Computed values

Task: estimate the r2SCAN on HSE06 geometries result for the Mg-Si pair (Mg_{Si}–Si_{C}) in 4H-silicon carbide (4H polytype, charge -1, spin 1/2, on the quasi-cubic site of C and the quasi-cubic site of Si, about C3v symmetry, nucleus: C with 4 Si at 1.87 to 1.90 Å, 3.26 Å from the atom with the most spin, mean of 3 alike).
Answer: net spin on the atom (in its Voronoi cell) 0.028 electrons

Q: What does PBEsol on HSE06 geometries give for a Rh interstitial defect (Rh_{i}) in monoclinic hafnium oxide (space group P2_1/c) (charge +2, spin 1/2, about Ci symmetry, nucleus: Rh with 4 O at 2.00 to 2.01 Å and 2 Hf at 2.57 Å, part of the defect and with the most spin)?
A: The net spin on the atom (in its Voronoi cell) is 0.718 electrons.